Within PET-OMat-S (machine-learned potential), Co2AgPd (P-6m2) (2 + 2 superlattice) is found to have an average volume per atom of 14 Å3/atom.

orthorhombic SrGaSi (Pmna) ((2,2) superlattice) was studied in r²SCAN, where its ΔHf equals -0.5 eV/atom.